First-principles data

gaseous ZnMe2, name: dimethylzinc by r2SCAN-D4//ωB97X-D3(BJ) (remark: not checked against measurements) => IP_ad 8.74 eV
gaseous La(CF3), name: (trifluoromethyl)lanthanum by ωB97M-V//ωB97X-D3(BJ) (remark: not checked against measurements; spin-contaminated) => adiabatic ionization potential with rearrangement of the cation 3.70 eV
gaseous ReO2Me, name: methyldioxorhenium by CCSD(T)//ωB97X-D3(BJ) (remark: not checked against measurements) => IP_ad 8.94 eV, E(neutral) − E(anion) with both at the neutral equilibrium geometry 1.36 eV, adiabatic EA 2.09 eV, VDE (anion) 2.36 eV
gaseous PtOBr2, name: dibromooxoplatinum by CCSD(T)//ωB97X-D3(BJ) (remark: not checked against measurements; a ground state's spin is unsure) => IP_ad 9.31 eV, E(neutral) − E(anion) with both at the neutral equilibrium geometry 3.61 eV, adiabatic EA 3.83 eV